rutile SnO₂, Sn-site Ca (CaSn), charge +1, spin 3/2, about Cs symmetry, nucleus: Sn with 6 O at 1.98 to 2.13 Å, 2.13 Å from the atom with the most spin
functional: DD-PBE0 on HSE06 geometries
remark: the ground state is unsure; the isotropic part lacks core polarization
isotropic ¹¹⁹Sn hyperfine coupling constant A_iso: 40.7 MHz
anisotropic part (A∥ − a)/2 of the ¹¹⁹Sn hyperfine interaction: 1.37 MHz